Simulation summary

interstitial H near the interface of pseudomorphic Si0.75Ge0.25 on Si(001), 1.3 Å into the Si0.75Ge0.25 from interface 1, bonded to 2 Si at charge +1, bonded to 1 Si at charge -1 by HISS (remark: one site in one model; its depth differs with its charge; the same calculation in HSE06 missed its lab check) -> trap energy ET − EV for the +1/-1 transition, with respect to the Si0.75Ge0.25 valence band 0.77 eV
Si dangling bond (backed by one Ge, one O and one Si) with added O near the interface of HfO2/SiO2 on Si0.75Ge0.25(001) strained to Si, interface 1 (upper (001) face of Si0.75Ge0.25 under SiO2), 0.6 Å into Si0.75Ge0.25 by HSE06 (remark: one site in one model; one charge is only metastable; a lower structure may be missing; the passivant also bonds to other atoms; this method missed its lab check) -> trap energy ET − EV for the 0/-1 transition, with respect to the Si0.75Ge0.25 valence band -0.36 eV
a Si vacancy near the interface of SiO2 on Si0.75Ge0.25(001) strained to Si, 3.3 Å into the Si0.75Ge0.25 from interface 2, at a site bonded to 1 Ge + 3 Si by HSE06 (remark: one site in one model; one charge is only metastable; a nearby site is lower; a lower state of another sort isn't counted; not converged with the cell's size; this method missed its lab check) -> trap energy ET − EV for the +1/0 transition, with respect to the Si0.75Ge0.25 valence band -0.30 eV, thermodynamic transition level (+1/0), energy below the conduction band edge of Si0.75Ge0.25 1.21 eV, ε(+1/0) − E_VBM, a-SiO2 4.10 eV, (+1/0) charge transition level below the CBM of amorphous SiO2 3.37 eV